First-principles data

bare monoclinic ZrO2(001), O atom (in ClMoO2; bonded to Mo, and to Zr of the surface; O-Mo 1.77 Å, O-surface Zr 2.20 Å) of reacted MoO2Cl2 (split into ClMoO2 (on O and Zr) and Cl (on Zr)), coverage 0.93 per nm² by r2SCAN ΔSCF on r2SCAN+rVV10 geometries (remark: its lab check passed, but had no case like this; the surface is metastable, as it has a lower form; other products may be lower) => EB(O 1s) (adsorbate-free surface E_vac = 0, calibrated to one experimental line) 536.17 eV, O 1s binding energy shift relative to the substrate peak 0.49 eV, O 1s XPS shift due to initial-state effects, measured from the substrate's own peak 0.78 eV, core-hole screening contribution to the O 1s BE shift relative to the substrate signal -0.29 eV
reaction Ru(acac)2(CO)2* → Ru(acac)(CO)2* + acac* on Al/Ru-terminated RuAl(110), acac: acetylacetonate by rev-vdW-DF2 (remark: this method missed its lab check; DFT didn't follow the whole path) => transition-state energy relative to the adsorbed reactant 0.67 eV, TS energy vs. gas-phase reactant -2.43 eV
initially bare 4H-SiC(11-20) slab + 14.9 F nm⁻², reaction 1/2 F2(g) → F(surface), 1.07 nm^2 surface supercell by rev-vdW-DF2//r2SCAN+rVV10 (remark: r2SCAN+rVV10 missed its lab check on metals; a rebuilt layer, which a real surface needn't reach) => average ΔE of reaction over the coverage range from zero to the present coverage -4.21 eV, average reaction energy from 11.2 per nm² to this coverage -3.71 eV
alpha-Al2O3 [R-3c], C on O's site next to Zn on Al's site, charge +2, spin 1/2, about C1 symmetry, nucleus: Al with 5 O at 1.84 to 1.99 Å and 1 C at 2.18 Å, 2.18 Å from the atom with the most spin by HSE (remark: the isotropic part lacks core polarization) => ²⁷Al principal hyperfine constant Aii (smallest in magnitude) 11.5 MHz, principal ²⁷Al hyperfine coupling of second-largest magnitude 11.8 MHz, largest-magnitude principal component of A(²⁷Al) 29.2 MHz
wurtzite AlN, Ca on the Al site next to a N vacancy defect, net spin moment: 0 μB for charge +2, 1 μB for charge +1 by r²SCAN (remark: such barriers missed their lab check, and real ones can be far lower) => electron capture barrier Eb (classical, CCD, initial charge state q = +2) 2.19 eV, nonradiative electron capture barrier in the Marcus approximation, charge state +2 before capture 2.05 eV, classical hole capture barrier at charge +1 from the configuration coordinate diagram 0.01 eV, Marcus barrier height for hole trapping at the defect with charge +1 0.02 eV
gaseous NbCl4(NEtMe), name: tetrachloro(ethylmethylamido)niobium by binary-encounter-Bethe (BEB) theory on Hartree-Fock orbitals with an ωB97M-V threshold (remark: not checked against measurements) => peak electron-impact TICS 25.3 Å², peak position of the electron-impact ionization cross section 74 eV
gaseous hmds, name: bis(trimethylsilyl)aminyl radical by binary-encounter-Bethe (BEB) theory on G0W0 levels//ωB97X-D3(BJ) (remark: not checked against measurements) => total electron ionization cross section at 70 eV 28.3 Å², total electron ionization cross section at 100 eV 27.1 Å², total electron ionization cross section at 200 eV 21.0 Å², total electron ionization cross section at 500 eV 12.0 Å², total electron ionization cross section at 1000 eV 7.24 Å²
interstitial oxygen close to the interface of o-Hf0.5Zr0.5O2(100) with amorphous SiO2, host a-SiO2, depth from interface 1: 4.4 Å, bonded neighbors: 2 Si at q = 0, 2 Si at q = -2 by HSE (remark: one site in one model; the defect moves or rebonds away from this site) => net spin moment, q = 0 0.00 Bohr magnetons, nearest-neighbor distance of the O atom, to Si, charge state 0 1.617 Å, Q(O) from IAO analysis, charge state 0 -0.92 e
amorphous InGaZnO4 with a low mass density of 5.53 g cm⁻³, O atom (neighbours Zn at 1.94 Å (which has 4 O), Zn at 1.97 Å (2 O), Ga at 1.97 Å (4 O), In at 2.15 Å (5 O); 3.28 Å from the defect) at an O vacancy holding one H (charge 0; as H on metal; the missing O was bonded to 1 In and 2 Zn; nearest metals Zn at 1.5 Å, Zn at 2.2 Å, In at 2.3 Å, Ga at 3.0 Å and Zn at 3.4 Å) by r²SCAN (remark: not checked against measurements; a learned potential made the glass; it may ionize in a larger cell; this form is never the stable one in HSE06) => ¹⁷O Fermi contact term -32.9 MHz, ¹⁷O hyperfine principal value (smallest in magnitude) -26.0 MHz, principal ¹⁷O HFCC (middle in magnitude) -26.2 MHz, oxygen-17 principal hyperfine parameter A of largest magnitude -46.6 MHz
Ir(CH2CHCHCH2)Cp adsorbed on Ir(211) precovered with 1.6 (Cp) per nm², cell cross-section 1.82 nm^2 by RPBE//rev-vdW-DF2 (remark: the same calculation in rev-vdW-DF2 missed its lab check on clean surfaces) => formation energy (against Ir(CH2CHCHCH2)Cp(g)) -1.47 eV, ΔE_ads relative to the clean surface (positive = weaker adsorption) 0.37 eV
amorphous 2:3:1 indium-gallium-zinc oxide, In atom (bonded to 5 O; to 6 O without the defect; 2.55 Å from the defect) at an O vacancy holding one H (charge +1; as H on metal; the missing O was bonded to 2 In and 1 Ga; nearest metals Ga at 1.9 Å, In at 1.9 Å, In at 2.5 Å, Ga at 2.9 Å and Zn at 3.0 Å) by LAK on r2SCAN geometries (remark: such values missed their lab check, which had only other elements; a learned potential made the glass) => C_Q (e²qQ/h) of ¹¹⁵In 236 MHz
reactant complex (RC) of the silylation ReCl5(g) + SiH4(g) → Re(SiH3)Cl4(g) + HCl(g), 2S+1 = 3 by ωB97X-V => rhenium–hydrogen interatomic distance for the additional bond joining the reactants 1.99 Å, Mayer bond order of the additional Re–H bond between the two reactants 0.27, Hirshfeld charge of the first reactant fragment -0.13 e, net spin population on the first reactant fragment 2.00
gallium zinc oxide (amorphous, 2 Ga per 1 Zn), Zn atom (bonded to 4 O at 1.90 to 2.14 Å), sample 5, generated by quenching, no defect introduced by LAK on r2SCAN geometries (remark: such values missed their lab check; a learned potential made the glass) => C_Q(⁶⁷Zn) 29.6 MHz
cubic CdSe [F-43m], brittle cleavage parallel to the (100) crystallographic plane, cleaved between atomic layers 1.53 Å apart, one surface Se-terminated and the other Cd-terminated by r²SCAN (remark: on a k-mesh that may miss the band edges) => computed band gap at a rigid opening of 0.15 Å 0.97 eV, computed band gap at a rigid opening of 0.3 Å 0.86 eV, computed band gap at a rigid opening of 0.45 Å 0.70 eV, computed band gap at a rigid opening of 0.6 Å 0.49 eV, computed band gap at a rigid opening of 0.8 Å 0.17 eV, computed band gap at a rigid opening of 0.97 Å 0.00 eV
the reaction Co(tmeda)Cl2* → CoCl2* + tmeda* on Co/Si-terminated CoSi(100) precovered with 14.1 Si per nm², 1.56 nm² cell, tmeda: tetramethylethylenediamine by rev-vdW-DF2 (remark: this method missed its lab check on clean surfaces' barriers; the surface itself rearranges; an adsorbed state may be short-lived; a lower path, on which other bonds change too, may exist; only an estimate, as no saddle converged; further bonds break past the saddle) => transition-state energy relative to the adsorbed reactant 0.85 eV
TiN [Fm-3m], P trapped at a vacancy of N, P next to 6 Ti by RPBE on rescaled r2SCAN geometries (remark: not checked against measurements; the small cell strains the interstitial, raising its energy) => interstitial P–vacancy binding energy without zero-point correction (positive = attractive) 6.24 eV, Eb(P–vacancy) for interstitial P (positive = bound, incl. r²SCAN ZPE) 6.24 eV
an isolated pair of neutral Lu and Re atoms, lowest electronic state found, relative to the separate atoms by scalar-relativistic Hartree-Fock (remark: not checked against measurements; lacks spin-orbit coupling, which matters here) => interaction energy at a separation of 1.8 Å 7.549 eV, interaction energy at a separation of 2 Å 3.483 eV, interaction energy at a separation of 2.2 Å 1.566 eV
the reaction Ru(acac)2(CO)2(g) + 11 CH3CH2OH(g) → Ru(s) + 11 CH3CHO(g) + 6 C2H4(g) + 6 H2O(g), acac: acetylacetonate by rev-vdW-DF2 (remark: this method missed its lab check, putting depositions too far uphill) => electronic contribution to the reaction energy 9.41 eV, ΔrG at 200 °C, pi = 1 bar for every gas -0.54 eV, ΔrG at 300 °C, pi = 1 bar for every gas -2.30 eV, ΔrG at 400 °C, pi = 1 bar for every gas -4.06 eV
CuAu-I ordered InGaAs2 [P-4m2], Si on In's site next to a vacancy of In, In and Ga in alternate (001) planes (the real alloy is mostly random), charge -1, Cs symmetry, atom: the defect's Si, with 4 As as neighbours by r²SCAN (remark: a nearby empty level may soften the modes too much) => Einstein frequency along the stiffest axis (all other atoms fixed) 333 cm⁻¹, ν̃_E (intermediate-stiffness axis, all other atoms fixed) 313 cm⁻¹, ν̃_E (softest axis, all other atoms fixed) 308 cm⁻¹
hydroxylated monoclinic HfO2(-111), with 2.3 terminal OH and 2.3 bridging OH per nm², band of the bend of OH bonded to two Hf (the higher in wavenumber of 2 such; 2 modes per cell) at the reacting site before the step O-H* + MoOCl4 → O-MoOCl3* + HCl, 1.3 nm² cell by r2SCAN+rVV10 (remark: not checked against measurements; other bonds also changed, which the equation doesn't show) => surface-normal component of the infrared intensity per cell 2.0 km/mol
bare Al(111), ordered monolayer of the sulfonic acid C6H6O3S (R-SO3H → RSO3* + ½ H2, R = phenyl), 4.15 molecules per nm², 2 per cell by BEEF-vdW on rev-vdW-DF2 geometries (remark: this kind of calculation missed its lab check; such changes were mostly too negative; a thicker slab binds a little more weakly) => overlayer-induced change in work function ΔW -1.64 eV
HfZrO4 [Pc], Al on the Zr site next to Ti on the Hf site, defect with net charge -1 in the polar orthorhombic polymorph, (001) planes occupied alternately by hafnium and zirconium by r²SCAN (remark: such values missed their lab check, which had only other elements) => ΔEB(Zr 3d) w.r.t. perfect bulk (initial-state approx., 1 atom, 2.9 Å from defect center) -0.34 eV, ΔEB(Hf 4f) w.r.t. perfect bulk (initial-state approx., 1 atom, 3.0 Å from defect center) -0.41 eV, ΔEB(Hf 4f) w.r.t. perfect bulk (initial-state approx., 1 atom, 5.3 Å from defect center) -0.17 eV
Ga vacancy with added 2 H near the interface of Si3N4 on the polar faces of Al0.25Ga0.75N, 3.2 Å deep in Al0.25Ga0.75N, measured from interface 1, its cation face (0001) adjoining Si3N4 by HSE (remark: one site in one model; not checked against measurements) => binding energy (positive if bound) relative to 2 separate atoms of interstitial H 5.8 Å into the Al0.25Ga0.75N (Fermi level at mid-gap of Al0.25Ga0.75N) 5.41 eV, binding energy (positive if bound) relative to 2 separate atoms of interstitial H 5.8 Å into the Al0.25Ga0.75N (Fermi level at the CBM of Al0.25Ga0.75N) 4.12 eV
zircon-type ZrSiO4, Y on the Zr site next to Y on the Zr site, charge -1, spin 1/2, about Cs symmetry, nucleus: Y with 8 O at 2.22 to 2.47 Å, part of the defect, 2.47 Å from the atom with the most spin by r2SCAN on HSE06 geometries => local spin population from Voronoi analysis -0.004 electrons